Simulation summary

BiAlO3 (space group #62) / r²SCAN / electron mass (along b) 0.28 m_e / electron mass (along a) 0.49 m_e / electron mass (along c) 0.74 m_e
K2LiSrBr5 (space group Cmc21) / r2SCAN+rVV10 / electron mass (along a) 0.34 m_e / electron mass (along c) 0.41 m_e / electron mass (along b) 0.47 m_e